| crystal | symmetry | system | method | remark | result |
|---|---|---|---|---|---|
| orthorhombic Pd₅AuSn₂ | No. 25 | at a pressure of 2.5 GPa | DFT (PBE) | - | cell length a 4.683 Å; b-axis lattice constant 5.832 Å; cell length c 4.858 Å; theoretical density 12.10 g/cm³; average nearest-neighbor distance ⟨d_NN⟩ 2.806 Å; average distance from the Au site to its 12 nearest neighbors 2.876 Å |
| Pt5B4 | P63/mmc | - | PET-OMat-S (machine-learned potential) | - | elastic stiffness c44 55.24 GPa |
| BaPbZr2O6 | Pmm2 | +1% uniaxial strain along [010] | DFT (PBEsol) | - | calculated lowest direct bandgap 3.526 eV |
| ZrWGe2 | P-6m2 | - | PET-OMat-S (machine-learned potential) | - | formation energy per atom 0.02 eV atom⁻¹ |
| monoclinic MnNiB₂P₂ | No. 6 | - | PET-OMat-S (machine-learned potential) | - | B_0 153 GPa |
| CoNiF4 | Cmmm | +3.6% shear strain between [001] and [010] | PET-OMat-S (machine-learned potential) | - | E_strained − E_unstrained 2.000 meV per atom; shear stress component 1.493 GPa |
| trigonal Sr₃Zr₂HfO₉ | No. 164 | - | MACE-MPA-0 (machine-learned potential) | - | formation energy per atom -3.41 eV atom⁻¹ |
| orthorhombic ordered AlSe₀.₅S₀.₅ | No. 31 | - | DFT-LDA | - | hole eff. mass (directional harmonic avg.) 0.994 m0 |
| FeCo6Ni | Pm | - | DFT (PBEsol) | - | formation energy per atom 0.02 eV atom⁻¹ |
| hexagonal BaSrZr₂Te₆ | No. 187 | - | SevenNet-0 (machine-learned potential) | without LO-TO splitting | highest optical phonon frequency at Γ 157 cm-1 |
| ScTa2V | Pmm2 | - | DFT (PBEsol) | - | density of electronic states g(E) within roughly 0.2 eV on either side of the Fermi level 1.144 states/eV per atom; average electron speed at the Fermi level 2.995 10⁵ m/s |
| rhombohedral SnLa₂TiO₆ | No. 148 | - | PBE+U | doubtful | hole eff. mass (directional harmonic avg.) 0.780 m0 |